Simulation summary

With r2SCANh, we obtain for NaCu$_5$S$_3$ in Cmcm a net moment of 0.00 μB per atom.
Calculations on Mg22Ti6O27 in P2/m with r²SCAN yield a net moment of 0.00 μB per atom.